Computed values

Task: estimate the r2SCAN+rVV10 with HSE06 band edges result for the foordite SnNb2O6(001)/orthorhombic ScAlN2(100) [wurtzite (11-20)] heterojunction.
Answer: valence-band offset (SnNb2O6 minus ScAlN2) 0.845 eV and conduction-band offset (SnNb2O6 minus ScAlN2) -0.884 eV

Q: What does r2SCAN+rVV10 with HSE06 band edges give for the trigonal ZrS2(0001)/MoSi2-type OsAl2(101) heterojunction, coincidence cell 3?
A: The valence-band offset (ZrS2 minus OsAl2) is -1.01 eV and the conduction-band offset (ZrS2 minus OsAl2) is -0.369 eV.